First-principles data

Formula & System & Functional & Remark & Energy difference from the AbBcBbA BcCaCcB stacking [meV per unit cell] & Interlayer spacing d (between the facing atomic planes) [angstrom] & Electrostatic potential difference (vacuum above minus vacuum below) [mV] \\
\hline
bilayer of MoSiGeN4 (N-Ge-N-Mo-N-Si-N from the bottom) on WSi2N4 midway between AbBcBbA BcCaCcB and AbBcBbA CaAbAaC stacking & sites lettered from the bottom, anions in capitals, strained to a common lattice & rev-vdW-DF2 & not checked against measurements & 14.17 & 3.031 & 573.2 \\